First-principles data

the reaction AlH(CH3)* → AlH* + CH3* on Al-terminated Ni2Al3(10-11) by rev-vdW-DF2 (remark: this method puts whole depositions too far uphill) => Δ_rE for separately adsorbed species -0.13 eV
Ge(100)-(2×1), with one H on each dimer atom, etch step (*Ge)2(*GeH)Ge• + SF4(g) → (*Ge)2(*GeH)GeF + SF3(g) (the dangling bond taking F from SF4), 1.28 nm² cell by HSE06-D3(BJ)//r2SCAN+rVV10 with a ωB97M-V cluster correction (remark: not checked against measurements; a structure isn't fully relaxed) => E(separated products) − E(separated reactants) -0.68 eV
elementary step H2O* → OH* + H* on F-covered Ru(0001) with 11.8 preadsorbed F atoms per nm², A = 1.02 nm² by r2SCAN+rVV10//rev-vdW-DF2 (remark: not checked against measurements) => Δ_rE for separately adsorbed species 1.51 eV
HCOOH* dissociation to COOH* + H* at the (100) surface of iridium by r2SCAN+rVV10//rev-vdW-DF2 (remark: not checked against measurements) => Δ_rE for separately adsorbed species -1.14 eV
cleavage of CH3* into CH2* + H* on a D0₂₃ ZrAl3(110) slab terminated by Al by rev-vdW-DF2 (remark: not checked against measurements) => Δ_rE for separately adsorbed species -0.19 eV
formation of cyclo[CCH(O)CH2CH2CCHCHCH2]* and H* from cyclo[CCH(O)CH2CH2CCHCH2CH2]* on the Rh(100) facet by optB88-vdW//rev-vdW-DF2 (remark: not checked against measurements) => Δ_rE for separately adsorbed species -0.49 eV
bare Pt(111) surface, reaction NMe2* → MeN=CH2* + H* (ligand's decomposition on a metal; following HNMe2 → NMe2* + H), surface supercell of 1.07 nm² by RPBE//r2SCAN+rVV10 (remark: not checked against measurements; its electronic state is in doubt) => net energy change on reaction, ΔE -0.42 eV
decomposition of adsorbed Ni(CH3C(CH2)CH3) to an adsorbed Ni atom and adsorbed CH3C(CH2)CH3 on the Al-terminated (100) surface of NiAl by RPBE//rev-vdW-DF2 (remark: this method puts whole depositions too far uphill) => Δ_rE for separately adsorbed species 0.07 eV
Cl transfer from adsorbed SiCl2CH2CHCH2 to the Ni/Si-terminated NiSi(010) surface (unit cell with b < a < c) to give SiClCH2CHCH2* and Cl* by optB88-vdW//rev-vdW-DF2 (remark: not checked against measurements) => Δ_rE for separately adsorbed species -0.12 eV
the reaction Al(N(CH3)2)Cl2* → Al(N(CH3)2)Cl* + Cl* on Al/Cu-terminated θ-CuAl2(101) by rev-vdW-DF2 (remark: this method puts whole depositions too far uphill) => Δ_rE for separately adsorbed species 0.15 eV